Computed values

r2SCAN on r2SCAN+rVV10 geometries gives an N atom (bonded to 2 C and Hf) of intact adsorbed Hf(NEtMe)4 on clean (110) surface of tungsten (adsorption density 0.67 nm⁻²) a Bader atomic charge q(N) in the electronic ground state of -1.29 e. rev-vdW-DF2 gives an adlayer of CuCp on Al/Cu-terminated η2-CuAl(001) (axes b < c < a) (cell cross-section 1.23 nm^2) an electron work function at a surface coverage of 0.8 nm⁻² of 3.84 eV, a mean net charge per adsorbate from Bader analysis, coverage 0.8 per nm² of -0.54 e, an electron work function at a surface coverage of 1.6 nm⁻² of 4.08 eV, a mean net charge per adsorbate from Bader analysis, coverage 1.6 per nm² of -0.91 e, an electron work function at a surface coverage of 2.4 nm⁻² of 4.05 eV and a mean net charge per adsorbate from Bader analysis, coverage 2.4 per nm² of -0.88 e. r2SCAN on r2SCAN+rVV10 geometries predicts that a surface O atom (bonded to H and Al, and to Mo of the adsorbate; 0.5 Å below the adsorbate-free surface's top heavy atom) beside intact adsorbed MoCl5 on OH-terminated amorphous Al2O3 (7.2 OH nm⁻²) (adsorption density 0.90 nm⁻²) (remark: one small patch, and a learned potential made the glass; the surface is metastable, as it has a lower form) has a Bader atomic charge q(O) in the electronic ground state of -1.35 e and a q_Bader(O) with the core hole (hole charge included) of -1.04 e. DD-PBE0 on HSE06 geometries gives P replacing Si adjacent to C replacing N in Si2N2O (disilicon dinitride oxide) (Cmc2_1, No. 36) (charge +1, spin 1/2, about C1 symmetry, nucleus: Si with 1 O at 1.62 Å, 2 N at 1.71 to 1.72 Å and 1 C at 1.83 Å, 1.83 Å from the atom with the most spin, mean of 2 alike) (remark: the isotropic part lacks core polarization) a Fermi-contact hyperfine coupling a for silicon-29 of 34.9 MHz and an anisotropic part b of the silicon-29 hyperfine interaction (where A∥ = a + 2b) of 0.97 MHz.